Calculated properties

| Crystal | Space group | Method | Formation energy [eV/atom] |
|---|---|---|---|
| HfTa2Fe intermetallic | P4/mmm, #123 | DFT (LDA) | -0.1 |